{"compound": "AlN", "system": "beryllium-beryllium pair (BeAl–BeAl), most favourable atomic arrangement for each defect charge", "method": "DD-r2SCAN", "remark": "the pair may not be bound; its two charges lie on unlike sites or axes; not checked against measurements", "(2−/−) CTL above the VBM [eV]": 2.43, "pressure dependence of the (-1/-2) level above EV, d(ET − EV)/dP [meV/GPa]": -8, "pressure derivative of the (-1/-2) level depth below the conduction-band minimum [meV/GPa]": 52}
{"compound": "first transition state in the aqueous cleavage of the Si-Si bond of SiH2(SiH3)-SiH3 (a cluster model of silicon) by OH⁻", "system": "1 further explicit water, etchant at 1 mol/L, associative path; at this point: Si-O forms", "method": "B3LYP-D4/C-PCM", "remark": "the vibrations don't confirm a saddle", "interatomic distance r(Si-Si) for the bond to the departing group [Å]": 2.334, "internuclear distance of the nascent Si–O bond [Å]": 2.597, "entering group–reaction centre–leaving group angle [°]": 75}
{"compound": "IrSi", "space_group": "Pnma", "system": "Ge dissolved, chemical-potential range limited by precipitation of the pure elements or by vacancies forming spontaneously, without other compounds as competing phases", "method": "optB86b-vdW on r2SCAN geometries", "remark": "the same calculation in r2SCAN missed its lab check", "Q (V_Si mechanism, equilibrium, Ir-rich, from the most stable site) [eV]": 3.37, "activation energy for Si-vacancy-mediated diffusion at equilibrium under Si-rich conditions, referenced to the most stable site [eV]": 4.84}
{"compound": "BN", "space_group": "F-43m", "system": "C on N's site next to O on N's site, charge +1, spin 1/2, about C1 symmetry, nucleus: N with 4 B at 1.56 to 1.59 Å, 2.5 Å from the atom with the most spin", "method": "HSE06 hybrid DFT", "integrated p spin density inside the atomic PAW sphere [electrons]": 0.050}
{"compound": "a-InGaZnO (In:Ga:Zn = 3:2:1)", "system": "O atom (bonded to 3 In; 2.97 Å from the defect) at an O vacancy (charge 0; the missing O was bonded to 1 In, 1 Ga and 1 Zn; nearest metals Zn at 1.5 Å, Ga at 1.7 Å, In at 2.5 Å, In at 3.1 Å and Ga at 3.4 Å)", "method": "r2SCAN meta-GGA", "remark": "not checked against measurements; a learned potential made the glass; with the core hole its sign may differ", "initial-state O 1s core-level shift (CLS) from the mean O binding energy in the defect-free film [eV]": -0.07, "initial-state ΔBE(O 1s) vs. the same atom without the defect [eV]": 0.12}
{"compound": "α-cristobalite SiO2(101) surface with 4.9 single silanol groups/nm²", "system": "reaction O-W(NtBu)2(NMe2)* + N2H4 → O-W(NtBu)2(NHNH2)* + HNMe2 (co-reactant's ligand exchange; following O-H* + W(NtBu)2(NMe2)2 → O-W(NtBu)2(NMe2)* + HNMe2; the grafted W is bonded to one O of the surface), simulation cell of area 1.63 nm²", "method": "RPBE//r2SCAN+rVV10", "remark": "not checked against measurements", "energy change on reactant adsorption (adsorbed minus separated) [eV]": -0.16, "reaction energy from separated reactants to separated products [eV]": -0.12, "overall reaction energy at the most favourable site found (isolated reactants → isolated products) [eV]": -0.29, "energy of the adsorbed products relative to the separated reactants, prior to desorption [eV]": 0.55, "energy cost of releasing the product molecule from the surface into the gas phase [eV]": -0.67}
{"compound": "Mo(CH2CHCHCH2)3* → Mo(CH2CHCHCH2)2(CH2CHCHCH)* + H* on Mo(110) precovered with 11.4 O/nm²", "system": "A = 1.75 nm²", "method": "harmonic transition-state theory on optB88-vdW//rev-vdW-DF2", "remark": "the same calculation in rev-vdW-DF2 missed its lab check on clean surfaces' barriers; the layer has a lower arrangement that the search missed; a lower path may have been missed; may be too fast, as any rise to the separated fragments isn't counted", "log10 of the forward rate constant in s⁻¹ at 200 °C": 6.8, "log10 of the forward rate constant in s⁻¹ at 300 °C": 7.9, "log10 of the forward rate constant in s⁻¹ at 400 °C": 8.7}
{"compound": "hydroxylated monoclinic ZrO2 (-111) facet with 4.5 μ-OH groups per nm²", "system": "C atom (in C16H41HfN4; bonded to 3 H and C; one of 8 alike) of reacted Hf(NEt2)4 (turned into C16H41HfN4 (with H from the slab, on O)), adsorbed at a surface density of 0.56 × 10¹⁴ per cm²", "method": "r2SCAN+rVV10", "remark": "other products may be lower", "carbon–hydrogen bond length [Å]": 1.09, "d_C-C [Å]": 1.53, "height relative to the topmost heavy atom of the surface before adsorption [Å]": 6.3}
{"compound": "CW", "space_group": "P-6m2", "system": "boron diffusing interstitially, path through substitutional B formed by C kick-out, along the minimum-D direction [001]", "method": "RPBE + harmonic transition-state theory on rescaled r2SCAN geometries and vibrations", "remark": "not checked against measurements; a lower path may have been missed", "log10 diffusivity (m²/s, T = 100 °C)": -76.2, "log10 diffusivity (m²/s, T = 400 °C)": -44.8, "log10 diffusivity (m²/s, T = 800 °C)": -30.2, "diffusion Ea (local Arrhenius slope, 400 °C) [eV]": 5.21, "log₁₀ of the diffusivity prefactor in m²/s at 400 °C": -5.8}
{"compound": "NH3 adsorbed on Ru(10-15) precovered with 1.2 chd per nm²", "system": "1.69 nm² cell, chd: 1,3-cyclohexadiene", "method": "optB88-vdW//rev-vdW-DF2", "remark": "the same calculation in rev-vdW-DF2 missed its lab check on clean surfaces; the clean surface's cell may differ in width", "adsorption energy relative to that on the clean surface (positive = destabilized) [eV]": 0.24}
{"compound": "GaN", "system": "nitrogen-scandium pair (N_i–Sc_Ga), Cs geometry, charge q = +1", "method": "HSE06 at r2SCAN's lattice", "nitrogen–nitrogen bond distance in the defect centre [Å]": 1.249}
{"compound": "β-CSi", "system": "zinc substitutional on silicon (ZnSi), M_tot = 1 μ_B at q = -1, M_tot = 0 μ_B at q = -2", "method": "HISS", "remark": "such values missed their lab check", "vertical luminescence energy for conduction-band electron capture, initial defect charge -1 [eV]": 0.61, "vertical photoionisation energy for electron release from charge state -2 [eV]": 1.58, "vertical emission energy for recombination of a valence band hole with the defect in charge state -2 [eV]": 1.17, "vertical hole photoionization energy of the defect in charge state -1 [eV]": 2.14}
{"compound": "5-layer WS2 multilayer stacked AbA BcB CaC AbA BaB from the bottom up", "system": "stacking listed bottom to top, anions in uppercase", "method": "rev-vdW-DF2", "remark": "not checked against measurements; this method probably binds layers somewhat too strongly", "interlayer binding energy per interface [meV/Å²]": 22.63}
{"compound": "Pt(MeCp)Me3 adsorbed on hydroxylated β-Ga2O3(010), with 5.8 terminal OH and 5.8 bridging OH per nm²", "system": "coverage 0.73 per nm², intact", "method": "HSE06-D3//r2SCAN+rVV10", "remark": "not checked against measurements", "ΔE_ads (negative means binding) [eV]": -0.96}
{"compound": "AlRu", "space_group": "Pm-3m", "system": "iridium diffusion via vacancies, Al-substitutional, in a pair with V_Al, rich limits at Δμi = 0 or zero vacancy formation energy, whichever is reached first, without other compounds", "method": "PBEsol on r2SCAN geometries", "remark": "the same calculation in r2SCAN missed its lab check; an upper bound; the vacancy wasn't relaxed in its final electronic state; diffusion in real samples may be far faster", "activation energy of diffusion with equilibrium vacancies, Ru-rich [eV]": 5.58, "activation energy of diffusion with equilibrium vacancies, Al-rich [eV]": 6.83}
{"compound": "anatase TiO2", "space_group": "I41/amd", "system": "N on O's site, net spin 0 μB at charge +5 and 1 μB at charge +4", "method": "r2SCAN meta-GGA", "remark": "it has rearranged away from the named sites; one charge is never the lowest (negative U); this method missed its lab check", "(4+/5+) CTL above the VBM [eV]": 1.42, "(4+/5+) CTL below the CBM [eV]": 1.11}